DFT results

According to r2SCAN, Bi migration by the vacancy mechanism in NbSi2 (P6222) (on Si's site, paired with a vacancy of Si) has a Bader charge on Bi at the saddle point of -0.29 e, a μ(Bi) at the transition state of 0 μB, a relaxation volume at the saddle point of 13.3 Å³, a minimum Bi-Si distance at the transition state of 2.71 angstrom and a minimum Bi-Nb distance at the transition state of 2.74 angstrom.